First-principles data

formula & symmetry & case & theory & result \\
\hline
intermetallic CoNi4 & I4/m, #87 & - & PBEsol & phonon-limited electrical resistivity at 300 K in the lowest-resistivity direction 1.89 micro-ohm cm; mean current spin polarization ⟨P⟩ (e-ph scattering only) 92 %; magnitude of the average transport spin polarization (electron–phonon scattering only) 92 %; largest phonon-limited transport spin polarisation along any direction 92 % \\
calcium lanthanum selenide CaLaSe2 & R-3m, #166 & - & r2SCAN & formation energy per atom -2.24 eV/atom \\
intermetallic Rb6MgTl6Sn6 & R-3, #148 & - & r2SCAN & shear modulus G 8 GPa; Young's modulus 20 GPa \\
AgCuHgSnTe4 & I-4 & temperature: 300, doping: 20 & r2SCAN with spin-orbit coupling & electron conductivity effective mass m*c (n = 10²⁰ cm⁻³, T = 300 K) 0.23 m_0; inertial (conductivity) effective mass at 300 K with 10²⁰ holes/cm³ 0.54 m_0 \\